crystal	space group	theory	spin moment of molybdenum [μB]
Mo2S3	P21/m	r²SCAN+D3	0.10